Within DFT (r2SCAN), substitutional gallium on the silver site in PtAg3 (Pm-3m) (1 in 24) is found to have an energy of substitution of -1.1 eV.